- Sn₃Si₅C₆Ge₂ [P1, No. 1], Pb replacing Si (Pb_Si) (site 5 of 5), 1 in 10: r2SCAN (remark: doubtful: the cells may differ in a second way, such as a distortion that only some of them made, so their differences needn't come from the stated change) ΔE_sub 1.15 eV
- CdCu₂GeSSe₃ [Cm, No. 8]: PBEsol+D3(BJ) (remark: doubtful: it includes the strain energy of another functional's geometry) formation energy from the elements -0.28 eV atom⁻¹